DFT results

NiCp(NO) adsorbed on Ni-terminated δ-Ni2Si(100) (axes b < a < c) precovered with 15.3 Si per nm², 1.05 nm² cell by rev-vdW-DF2 => N-O bond length within the adsorbate 1.47 Å